CH3Cl* on Ni(111) / RPBE//rev-vdW-DF2 (remark: the same calculation in rev-vdW-DF2 missed its lab check) / adsorption energy (negative if bound): 0.14 eV / formation energy (against CH4(g), HCl(g) and H2(g)): 1.08 eV
SiH(NMe2)3 adsorbed on β-Si3N4(0001) with 6.0 F and 6.0 NH per nm², coverage 0.67 per nm², intact / rev-vdW-DF2//r2SCAN+rVV10 (remark: not checked against measurements) / adsorption energy (negative if bound): -0.57 eV
atomic F adsorbed on bare amorphous InGaZnO4, coverage 0.86 per nm² / RPBE-D3//r2SCAN+rVV10 (remark: not checked against measurements; one small patch, and a learned potential made the glass) / adsorption energy (negative if bound): -2.49 eV / adsorption energy (against half a free F2 molecule): -1.51 eV
atomic H adsorbed on bare monoclinic ZrO2(-111), surface concentration 0.75E14 cm-2 / HSE06-D3//r2SCAN+rVV10 (remark: not checked against measurements; the program warned about an electronic state; a self-trapped state could be lower; the gap nearly closes, so it's sensitive to the cell and method) / adsorption energy (negative if bound): -1.10 eV / adsorption energy (against half a free H2 molecule): 1.16 eV
iPrOH adsorbed on hydroxylated monoclinic HfO2(-111), with 2.3 terminal OH and 2.3 bridging OH per nm², 0.76 intact molecules per nm² / ωB97M-V//r2SCAN+rVV10 (remark: not checked against measurements) / adsorption energy (negative if bound): -1.57 eV
AlMe2(OiPr) adsorbed on bare Mo(110), 0.89 intact molecules per nm² / vdW-DF2 (remark: the same calculation in r2SCAN+rVV10 missed its lab check; counts from the monomer, though the vapour can be largely dimers; at best metastable, as a reacted form is lower in r2SCAN+rVV10) / adsorption energy (negative if bound): -1.55 eV
N-precovered Rh(111) (4.0 N per nm²) with adsorbed CO, lateral cell area: 1.01 nm² / RPBE//rev-vdW-DF2 (remark: the same calculation in rev-vdW-DF2 missed its lab check on clean surfaces) / adsorption energy (negative if bound): -1.44 eV / change in adsorption energy from the clean surface (positive if weaker): 0.15 eV
Ir(acac)(CO)2 adsorbed on Ir(111), acac: acetylacetonate / rev-vdW-DF2 (remark: this method missed its lab check) / adsorption energy (negative if bound): -2.99 eV / formation energy (against Ir(s), CH4(g), H2O(g) and H2(g)): 6.75 eV